Computed values

[HSE06 on r2SCAN geometries] a-InGaZnO4 model prepared by cooling at 270 K/ps, O atom (bonded to 1 In, 1 Ga and 1 Zn; 2.66 Å from the defect) at an O vacancy (charge 0; the missing O was bonded to 2 In and 2 Zn; nearest metals Zn at 1.7 Å, In at 1.9 Å, In at 2.1 Å, Zn at 2.6 Å and Zn at 3.2 Å) (remark: such values missed their lab check; a learned potential made the glass): quadrupole coupling C_Q of ¹⁷O = 5.56 MHz